Calculated properties

According to hybrid DFT (HSE06), Sr2Sc3InO8 (Cm) (+1.5% biaxial strain in the (100) plane) has a unit cell dimension a of 10.37 angstrom, a unit-cell edge length b of 3.247 angstrom, a c of 10.79 angstrom, a D_calc of 5.054 g/cm³, a mean NN distance of 2.164 angstrom and a shortest bond length from O to its first coordination sphere of 2.047 angstrom. At the DFT (r2SCAN) level, AgHg2GaTe4 (I-42m) (ε_biax = +1.2% in the (001) plane) shows a unit cell dimension a of 6.541 angstrom, a c of 12.45 angstrom, a D_calc of 6.793 g/cm³, a mean NN distance of 2.720 angstrom, a shortest bond length from Te to its first coordination sphere of 2.650 angstrom and a largest Te–ligand distance in the first coordination shell of 2.847 angstrom. At the HSE06+D3 level, Al2SeSCl2 (P-1) shows a unit cell dimension a of 7.336 angstrom, a unit-cell edge length b of 7.553 angstrom, a c of 7.430 angstrom, a D_calc of 2.463 g/cm³ and a mean NN distance of 2.178 angstrom. In experiments on CuGaSe2 (I-42d), a = 5.607, c = 10.99 Å (chalcopyrite) and the density is 5.56 g/cm³ (chalcopyrite). At the DFT (r2SCAN) level, chalcopyrite CuGaSe2 (I-42d) shows a unit cell dimension a of 5.610 angstrom, a c of 11.10 angstrom, a D_calc of 5.536 g/cm³, a mean NN distance of 2.415 angstrom, a shortest bond length from Cu to its first coordination sphere of 2.409 angstrom and a largest Cu–ligand distance in the first coordination shell of 2.409 angstrom. According to DFT (r2SCAN), Ca2Pd3Si (R-3m) has a unit cell dimension a of 5.601 angstrom, a c of 12.04 angstrom, a D_calc of 6.511 g/cm³ and a mean NN distance of 2.701 angstrom. According to DFT (r2SCAN), In2GeTe (I-42d) (+1.6% biaxial strain in the (001) plane) has a unit cell dimension a of 6.497 angstrom, a c of 12.60 angstrom, a D_calc of 5.370 g/cm³, a mean NN distance of 2.712 angstrom, a shortest bond length from In to its first coordination sphere of 2.628 angstrom and a largest In–ligand distance in the first coordination shell of 2.961 angstrom. At the DFT (r2SCAN) level, TiNbNi2Zn2 (P-3m1) (10 GPa) shows a unit cell dimension a of 4.183 angstrom, a c of 5.015 angstrom, a D_calc of 8.499 g/cm³, a mean NN distance of 2.446 angstrom, a shortest bond length from Zn to its first coordination sphere of 2.416 angstrom and a largest Zn–ligand distance in the first coordination shell of 2.741 angstrom. According to DFT (r2SCAN), KLaSSe (R3m) has a unit cell dimension a of 4.363 angstrom, a c of 22.40 angstrom, a D_calc of 3.900 g/cm³, a mean NN distance of 3.044 angstrom and an average distance d_avg from Se to the 6 nearest atoms of 3.175 angstrom.